compound & space group & method & m_dh* [m₀] & effective density of states at the valence band edge at 300 K [cm^-3] & energy separation between the two highest valence bands [eV] \\
\hline
BiSbO₃ & Pnnm & r2SCAN+rVV10 & 5.6 & 3.4e+20 & 0.00 \\
Mg(HSO4)2·H2O & P21/c & r2SCAN+rVV10 & 23 & 2.7e+21 & 0.00 \\
Dy(IO3)3·2H2O & P-1 & r2SCAN+rVV10 & 9.3 & 7.2e+20 & 0.05 \\
TlHS₄ & P1̄ & r2SCAN+rVV10 & 3.0 & 1.3e+20 & 0.30 \\